DFT results

crystal & system & functional & remark & result \\
\hline
AlCl/Ir(111) & lateral cell area: 1.03 nm² & rev-vdW-DF2 & lies above a mixture of thinner and denser layers in rev-vdW-DF2 & work function of the adsorbate-covered surface at 2.9 per nm² 6.12 eV; mean Bader charge per adsorbate at 2.9 per nm² 1.29 e; work function of the adsorbate-covered surface at 3.9 per nm² 4.91 eV; mean Bader charge per adsorbate at 3.9 per nm² 1.26 e; work function of the adsorbate-covered surface at 4.8 per nm² 5.12 eV; mean Bader charge per adsorbate at 4.8 per nm² 1.27 e \\
Cu(111) surface carrying 13.7 adsorbed iodine atoms per nm², with no termination before adsorption & A = 0.66 nm² per surface cell & RPBE//r2SCAN+rVV10 & a rebuilt layer, which a real surface needn't reach; r2SCAN+rVV10 missed its lab check on level shifts; r2SCAN+rVV10's magnetism here may be an artefact & work function Φ 5.58 eV; change in work function from the unmodified surface 0.91 eV \\
Ru(0001) surface carrying 15.9 adsorbed chlorine atoms per nm², with no termination before adsorption & A = 0.76 nm² per surface cell & r2SCAN+rVV10 & a rebuilt layer, which a real surface needn't reach; this method missed its lab check on level shifts & work function Φ 6.67 eV; change in work function from the unmodified surface 1.60 eV \\